{"formula": "NbP", "sg": "I41md", "case": "free-standing 0.67 nm thick (100) film, 4 atomic layers, with 2.6 N atoms/nm² adsorbed in an ordered layer on the top face", "xc": "RPBE on rescaled r2SCAN geometries", "remark": "not checked against measurements", "adsorption energy per N atom relative to ½ N₂ (negative = bound, no ZPE) [eV]": -1.16}
{"formula": "PtAl", "sg": "P2₁3", "case": "unsupported (100) film with a thickness of 1.22 nm, made, 10 atomic layers thick, Al/Pt termination on both sides, each cut 0.92 Å above the adjacent Al/Pt layer, ordered N adsorption on the top side at a coverage of 4.2 atoms/nm²", "xc": "PBEsol on rescaled r2SCAN geometries", "remark": "not checked against measurements", "adsorption energy per N atom relative to ½ N₂ (negative = bound, no ZPE) [eV]": 0.68}